Calculated properties

1. Al₇InN₈ (Cm, #8), substitutional strontium on the indium site, alloy with ordered site occupancies: DD-RSH-CAM (remark: a charge may not be stable; this method missed its lab check) charge-state transition level (2+/+) referenced to the VBM 0.73 eV, charge-state transition level (2+/+) under the CBM 4.49 eV, charge-state transition level (+/0) referenced to the VBM 1.36 eV, charge-state transition level (+/0) under the CBM 3.86 eV, charge-state transition level (0/−) referenced to the VBM 2.11 eV, charge-state transition level (0/−) under the CBM 3.11 eV
2. Ge_ad on free-standing ML 2H-MoTe₂: DFT-HSE06 (remark: the defect holds the carrier little better than the perfect sheet does; a charge is only barely stable; such values missed their lab check) charge-state transition level (0/−) referenced to the VBM 1.56 eV, charge-state transition level (0/−) under the CBM 0.01 eV, (0/-1) transition level referenced to vacuum -3.65 eV